Simulation summary

When the etch step (*Si)3SiF + H(g) → (*Si)2SiHF + *Si• (H• breaking the Si-Si back bond) on Si(111) with a full layer of F, one on each top Si atom (1.15 nm² surface cell) is calculated with RPBE//r2SCAN+rVV10 (remark: r2SCAN+rVV10 missed its lab check on barriers; its electronic state is in doubt; semilocal DFT tends to lower or remove radicals' barriers; the saddle may be that of another motion), the E_b,rev is 0.92 eV.
When a single O vacancy in the near-interface region of an amorphous Al2O3/(-201)-oriented β-Ga2O3 structure (6.0 Å into the β-Ga2O3 from interface 1, total charge 0, reaction: the O vacancy + H2 → 2 H on its cations) is calculated with r2SCAN+rVV10 (remark: one path at one site in one model; not checked against measurements), the E_TS − E_FS is 1.94 eV.
When the reaction O-H* + O-Sn(NMe2)3* → (O)2Sn(NMe2)2* + HNMe2 (later ligand exchange; following O-H* + Sn(NMe2)4 → O-Sn(NMe2)3* + HNMe2; the grafted Sn is bonded to two O of the surface) on amorphous InGaZnO4 with 6.9 OH/nm² (1.16 nm² surface cell) is calculated with r2SCAN+rVV10 (remark: this method missed its lab check on barriers; one patch of a glass that a learned potential made; other bonds change too), the reverse barrier from the adsorbed products is 0.07 eV and the ΔE‡_overall, largest rise from any state to a subsequent one, desorption step included is 2.60 eV.
We ran r2SCAN+rVV10 on the ligand transfer Cl* + CH3COOH → CH3COO* + HCl, which hands CH3COO to a top Hf atom (originally bonded to 4 O and 3 Cl) on chlorine-terminated m-HfO2(-111) with a Cl surface density of 9.2 nm⁻² (1.31 nm² surface cell) (remark: this method missed its lab check on barriers; a far lower form of the product probably exists; includes the strain of a crowded layer) and found that its reverse barrier from the adsorbed products is 0.89 eV.
When a Ge dangling bond (backed by three Ge) near the interface of GeO2 on Ge(001) (1.5 Å into the Ge from interface 2, total charge +1, reaction: Ge-H → bare Ge + H in a nearby bond) is calculated with HISS (remark: one path at one site in one model; more than one step, with one saddle converged; the products have a lower arrangement; a carrier stays in the bands, so the reacting atoms have another charge; not checked against measurements), the E_TS − E_FS is 0.56 eV.
When an O vacancy near the interface of amorphous HfO2 on amorphous In2O3 (2.4 Å into the amorphous In2O3 from interface 1, total charge 0, reaction: the O vacancy + H2 → 2 H on its cations) is calculated with HISS (remark: one path at one site in one model; a route with other bond changes is lower; an end point may not be fully relaxed; may include a change elsewhere in the stack; not checked against measurements), the E_TS − E_FS is 0.96 eV.
We ran HSE06 on near-interface oxygen vacancy in a-SiO2/a-InGaZnO4, structural model 2 (1.2 Å into the amorphous InGaZnO4 from interface 1, total charge +2, reaction: H in the O vacancy + H on a nearby anion → the vacancy + H2) (remark: one path at one site in one model; not checked against measurements) and found that its E_TS − E_FS is 0.16 eV.
We ran RPBE on a regular Al-O bond near the interface of Al2O3 on cation-terminated In0.5Ga0.5As(001) (1.3 Å into the amorphous Al2O3 from interface 1, the upper cation-terminated (001) face of In0.5Ga0.5As against Al2O3, total charge 0, reaction: among the atoms of Al-O + H2, a step that breaks Ga-O, O-Al, O-Al and H-H and forms Ga-H, In-O and O-H) (remark: one path at one site in one model; a more direct path may be much lower; not checked against measurements) and found that its E_TS − E_FS is 0.83 eV.
We ran HSE06 on oxygen vacancy (V_O) in the vicinity of the Si4O5N2/Si(001) interface (4.7 Å into the amorphous Si4O5N2 from interface 1, total charge 0, reaction: among the atoms of Si-Si + a free H atom, a step that forms Si-H) (remark: one path at one site in one model; a more direct path may be much lower; a doubtful saddle; no saddle lies above both ends; not checked against measurements) and found that its E_TS − E_FS is 3.13 eV.
We ran HISS on a Si dangling bond (backed by two Si and one Ge, a model of the Pb1 centre) near the interface of SiO2 on Si0.75Ge0.25(001) pseudomorphic to Si (1.0 Å into the Si0.75Ge0.25 from interface 1, total charge +1, reaction: Si-H + H in a bond of the channel → bare Si + H2) (remark: one path at one site in one model; the H2 is bound to the site; the same calculation in HSE06 missed its lab check) and found that its E_TS − E_FS is 0.56 eV.
When the etch step *WBr + *Br → WBr2(g) (the W is an adatom, and takes Br from the terrace) on W(110) with 0.9×10¹⁴ Br/cm² on its terrace (1.13 nm² surface cell) is calculated with rev-vdW-DF2//r2SCAN+rVV10 (remark: not checked against measurements; a higher saddle may lie on the way), the reverse barrier from the adsorbed products is 0.47 eV.
We ran rev-vdW-DF2//r2SCAN+rVV10 on the etch step *ZrF4 + HF(g) → *ZrF4-F + H (on 1 O) (HF splitting its H-F bond) on fluorinated monoclinic ZrO2(-111), with 18.0 F per nm² (at a site with one Zr that starts bonded to O at 1.97, O at 1.99, O at 2.24, F at 2.02, F at 2.07, F at 2.16 and F at 2.36 Å, 1.33 nm² cell) (remark: not checked against measurements; the product is barely a minimum; the surface is metastable, as it has a lower form) and found that its E_a (reverse) is -0.01 eV.
We ran rev-vdW-DF2//r2SCAN+rVV10 on the reaction O-AlMe2* + O3 → O-AlMe(CH2-OOOH)* (oxidant's insertion; following O-H* + AlMe3 → O-AlMe2* + CH4; the grafted Al is bonded to one O and one OH of the surface) on α-Al2O3(0001), hydroxylated, 15.3 bridging OH groups/nm² (1.37 nm² surface cell) (remark: not checked against measurements; a higher saddle may lie on the way; one determinant describes ozone poorly; other bonds change too) and found that its energy barrier of the reverse step is 2.51 eV.
When a Si_3≡C• defect near the interface of SiO2 on the polar faces of 4H-SiC (0.8 Å into the 4H-SiC from interface 2, the C face, (000-1), of 4H-SiC against SiO2, total charge +1, reaction: C-H → bare C + H in a nearby bond) is calculated with HISS (remark: one path at one site in one model; the same calculation in HSE06 missed its lab check), the E_TS − E_FS is 1.02 eV.
We ran HSE06-D3(BJ)//r2SCAN+rVV10 on the ligand transfer O* + Htfac → O-H* + tfac* (tfac = trifluoroacetylacetonate), which hands tfac to a top Si atom (originally bonded to 4 O) on a-SiO2, 1.4 free OH per square nanometre (1.45 nm² surface cell) (remark: not checked against measurements; one patch of a glass that a learned potential made; other bonds change too; the site is in a strained three-membered ring; the surface is metastable, as it has a lower form) and found that its E_b,rev is 1.53 eV.
When a Si dangling bond (backed by two Si and one O) near the interface of HfO2/SiO2 on Si(001) (0.5 Å into the Si from interface 4, the lower (001) face of Si against SiO2, total charge 0, reaction: Si-H + H′2 → Si-H′ + HH′) is calculated with HISS (remark: one path at one site in one model; the same calculation in HSE06 missed its lab check), the E_TS − E_FS is 2.45 eV.
When a Si dangling bond (backed by three Si, a centre of the Pb family) near the interface of SiO2 on (110) silicon (0.9 Å into the Si from interface 1, total charge 0, reaction: Si• + H2O → Si-OH + H) is calculated with RPBE (remark: one path at one site in one model; the bonds that change differ from those named; the released atom ends up bonded, not free; not checked against measurements), the E_TS − E_FS is 0.88 eV.
We ran r2SCAN+rVV10 on the etch step *RhBr2 + *Br → RhBr3(g) (the Rh is an adatom, and takes Br from the terrace) on Rh(111) with 1.0 Br per nm² on its terrace (0.99 nm² cell) (remark: not checked against measurements; a higher saddle may lie on the way; r2SCAN+rVV10's magnetism here may be an artefact; the product is barely a minimum) and found that its reverse barrier from the adsorbed products is 0.02 eV.
When the etch step *MoF4 + *F → MoF5(g) (the Mo is an adatom, and takes F from the terrace) on Mo(110) with 8.0×10¹⁴ F/cm² on its terrace (1.12 nm² surface cell) is calculated with rev-vdW-DF2//r2SCAN+rVV10 (remark: not checked against measurements; a higher saddle may lie on the way; the product is barely a minimum), the reverse barrier from the adsorbed products is -0.01 eV.
When the etch step (*Ge)Si(OH)3 + H2O(g) → *GeH + Si(OH)4(g) (H2O breaking the last Si-Ge back bond; once the site has reacted with 2 H2O) on (100)-oriented Si0.5Ge0.5 with a 2×1 surface whose dimer atoms each carry one H (reaction site: Si, initial bonds to O: 1.63, 1.64 and 1.64 Å, to Ge: 2.39 Å, bond broken: 2.39 Å, cell area: 1.22 nm²) is calculated with HSE06-D3(BJ)//r2SCAN+rVV10 (remark: r2SCAN+rVV10 missed its lab check on barriers; may include the relief of strain in an etched pit; one random arrangement of the alloy), the reverse barrier from the adsorbed products is 1.96 eV.
When an O vacancy near the interface of amorphous Al2O3 on amorphous In3GaZn2O8 (2.2 Å into the amorphous Al2O3 from interface 1, total charge +2, reaction: H in the O vacancy + H on a nearby anion → the vacancy + H2) is calculated with HSE06 (remark: one path at one site in one model; not checked against measurements), the E_TS − E_FS is 0.19 eV.
We ran RPBE on a Ga dangling bond (backed by three N) near the interface of Al2O3 on Al0.25Ga0.75N(0001) (0.9 Å into the Al0.25Ga0.75N from interface 1, the Ga face, (0001), of Al0.25Ga0.75N against Al2O3, total charge 0, reaction: Ga• + HF → Ga-F + H) (remark: one path at one site in one model; the released atom ends up bonded, not free; not checked against measurements) and found that its E_TS − E_FS is 0.40 eV.
When an O vacancy near the interface of amorphous Al2O3 on amorphous InGaZnO4 (2.0 Å into the amorphous Al2O3 from interface 1, total charge +1, reaction: H in the O vacancy → the vacancy + H on a nearby anion) is calculated with HISS (remark: one path at one site in one model; the products have a lower arrangement; not checked against measurements), the E_TS − E_FS is 1.08 eV and the reaction energy, ΔE is 1.49 eV.
We ran RPBE on a regular Si-O bond near the interface of amorphous La2O3 on amorphous SiO2 (2.7 Å into the amorphous SiO2 from interface 1, total charge 0, reaction: Si-O + a free H atom → Si• + H-O) (remark: one path at one site in one model; an end point may not be fully relaxed; may include a change elsewhere in the stack; more than one step, with one saddle converged; no saddle lies above both ends; not checked against measurements) and found that its E_TS − E_FS is 0.40 eV.
We ran HSE06 on an N vacancy near the interface of Si2N2O on Si(001) (1.4 Å into the amorphous Si2N2O from interface 1, total charge +2, reaction: H in the N vacancy → the vacancy + H on a nearby anion) (remark: one path at one site in one model; the products have a lower arrangement; not checked against measurements) and found that its E_TS − E_FS is 0.73 eV and its reaction energy, ΔE is 0.78 eV.
We ran RPBE//r2SCAN+rVV10 on the reaction BH3(g) → BH2* + H* (dissociative adsorption) at the two atoms of one dimer (bare Ge and bare Ge) on clean Ge(001)-2×1 at an in-plane strain of −3.0% (2.41 nm² surface cell) (remark: r2SCAN+rVV10 missed its lab check on barriers; other bonds change too) and found that its energy barrier of the reverse step is 0.15 eV.
When a near-interface N dangling bond with mixed back bonds (two Si, one Ga) for Si3N4 on polar-oriented GaN (1.3 Å into the amorphous Si3N4 from interface 1, the Ga face, (0001), of GaN against Si3N4, total charge 0, reaction: N-H + H′2 → N-H′ + HH′) is calculated with HISS (remark: one path at one site in one model; an end point may not be fully relaxed; more than one step, with one saddle converged; the path dips below its end; not checked against measurements), the E_TS − E_FS is 1.28 eV.
We ran HISS on near-interface regular oxygen atom, a-Al2O3 on a-InGaZn4O7 (3.7 Å into the amorphous InGaZn4O7 from interface 1, total charge +1, reaction: O-H → H on another O, sought towards the channel's middle) (remark: one path at one site in one model; not checked against measurements) and found that its E_TS − E_FS is 0.22 eV.
We ran r²SCAN on V_O near the interface of HfO2/SiO2 on Si0.75Ge0.25(001) pseudomorphically strained to Si (2.6 Å into the amorphous SiO2 from interface 1, the upper (001) face of Si0.75Ge0.25 against SiO2, total charge 0, reaction: among the atoms of Si-Si + H2, a step that breaks H-H and forms Hf-O, Si-H and Si-H) (remark: one path at one site in one model; a more direct path may be much lower; not checked against measurements) and found that its E_TS − E_FS is 3.86 eV.
We ran HISS on a dangling bond on a Ga atom back-bonded to two As and one O, near the interface between Al2O3 and GaAs(001) terminated by Ga (0.5 Å into the GaAs from interface 2, the lower cation-terminated (001) face of GaAs against Al2O3, total charge +1, reaction: Ga-H → bare Ga + H in a nearby bond) (remark: one path at one site in one model; not checked against measurements) and found that its E_TS − E_FS is 0.16 eV.
When trivalent Si center back-bonded to two Si atoms and one O atom near the Si(001)/Al2O3 interface (0.6 Å into the Si from interface 1, the upper (001) face of Si against Al2O3, total charge +1, reaction: Si-H + H in a bond of the channel → bare Si + H2) is calculated with HSE06 (remark: one path at one site in one model; an end point may not be fully relaxed; more than one step, with one saddle converged; the path dips below its end; this method missed its lab check), the E_TS − E_FS is 0.67 eV.
When the etch step *ZnF2 + *O + HF(g) + H2O(g) → *ZnF2-F + *O-H + H2O(g) (HF splitting its H-F bond over ZnF2 and O, with H2O as the proton's relay) on fluorinated wurtzite ZnO(0001), with 5.6 bridging F per nm² (1.08 nm² surface cell) is calculated with ωB97M-V//r2SCAN+rVV10 (remark: not checked against measurements; a higher saddle may lie on the way; other bonds change too; the barrier may be largely the molecule's release from another site; the polar slab has an unscreened field; the product isn't quite the equation's), the reverse barrier from the adsorbed products is 1.21 eV.